Computed values

We ran r²SCAN+rVV10 on LiCa3 in R-3m and found that its volume is 37.8 Å³/atom.
We ran r2SCAN on Suzuki phase Li6MgF8 and found that its density is 2.70 g/cm³, its energy above competing phases is 42 meV/atom and its cohesive energy is 4.48 eV/atom.